Q: What does DFT-r2SCAN give for LaPdGe<sub>3</sub> in I4mm?
A: The formation energy is -0.7 eV/atom.

Q: What does DFT-r2SCAN give for monoclinic lithium stannate?
A: The magnetic moment is 0.0 μB/atom.

Q: What does VASP (PBEsol) give for magnesium-doped Cu<sub>2</sub>O with a dopant concentration of 10^17.7 cm⁻³, grown at 625 °C with anion share 1 and a hydrogen partial pressure of 10^0 bar (remark: hydrogen from H2 or its compound with the anion, whichever gives it the lower chemical potential)?
A: The log10 of the holes per cm³ is 20.31.

Q: What does DFT-r2SCAN give for ReRh<sub>2</sub>Pt in Pmma?
A: The computed band gap is 0.0 eV.

Task: estimate the DFT-r2SCAN result for LaTa<sub>6</sub>Ru<sub>3</sub> in P4/mmm.
Answer: density 14.16 g/cm³, energy above competing phases 81 meV/atom, cohesive energy 7.30 eV/atom and states at Fermi level 0.79 per eV per atom

Task: estimate the DFT code (PBEsol) result for AlN: AlN with 5 N added, in charge state +2, structure 314644.
Answer: energy from the start 0.65 eV

Q: What does DFT (LDA) give for Ti<sub>2</sub>Mo<sub>5</sub>S<sub>13</sub> in R3?
A: The formation energy is -1.1 eV/atom.

Q: What does DFT-r2SCAN give for YBi<sub>3</sub>(AsO<sub>4</sub>)<sub>4</sub> in P-4m2?
A: The hole self-trapping energy is 0.12 eV and the depth of the self-trapped hole's level is 0.90 eV.

Q: What does DFT-PBE give for the (100) facet of Y<sub>2</sub>Co in I4/mcm (ISPIN = 1)?
A: The work function is 2.7 eV.

Task: estimate the r²SCAN+rVV10 result for LuI2 in P-3m1.
Answer: volume 34 Å³/atom

Task: estimate the DFT-HSE06 result for Mg<sub>2</sub>SCl<sub>2</sub> in R-3m.
Answer: computed least direct gap 5.34 eV

Task: estimate the DD-r²SCANH with spin-orbit coupling result for zinc sulphate in Cmcm.
Answer: excess of the least direct gap over the band gap by DD-r2SCANH 0.47 eV